## atomic B on the Si-terminated TaSi2(10-12) surface, 1.0 B atoms/nm², most stable site
rev-vdW-DF2 results
ν_min(B) (lowest of 3 modes, fixed host): 364 cm⁻¹
frequency ν of the second stiffest of the three localized B modes with the host held fixed: 556 cm⁻¹
highest of the three B normal-mode frequencies in a rigid host: 637 cm⁻¹

## bare W(110) slab, reaction Hf(NO3)4 → HfN4O12* (with its ring open) at a full inhibitor layer of butanethiol (bound by BuSH → C4H9* + S* + ½ H2; 2.7 per nm²), less one molecule per cell,, A = 1.48 nm², P = 10 Pa
transition-state theory on r2SCAN+rVV10 results
remark: not checked against measurements; a higher saddle may lie on the way; an upper limit; with estimated vibrations
log10 γ (γ = reaction probability per collision) at 250 °C: 0.0

## CHCHCH adsorbate on NiSi2(111), Si-terminated
rev-vdW-DF2 results
closest C(ads)–Si(surf) contact: 1.86 Å
closest C(ads)–Ni(surf) contact: 2.10 Å
r_max(C–H), adsorbate-internal bonds: 1.10 Å
longest C-C bond length in the adsorbate: 1.47 Å

## L12 MgAg3 (Pm-3m), r2SCAN structure
HSE06 + Boltzmann transport with a constant mean free path results
remark: the same calculation in r2SCAN missed its lab check
apparent carrier density 1/(e·abs(⟨R_H⟩)) at 295 K: 19.0 ×10²² cm⁻³
Hall mobility per nm of mean free path at 295 K: 0.379 cm²/(V s)